Computed values

SevenNet-0 (machine-learned potential) predicts that tetragonal Sr₃ZrOsO₇ (space group I4mm) has a formation energy of -2.52 eV per atom. r2SCAN predicts that rhombohedral Sn₄S₇Se (space group R3m) (remark: doubtful: it includes the strain energy of another functional's geometry) has a formation energy of -0.48 eV per atom.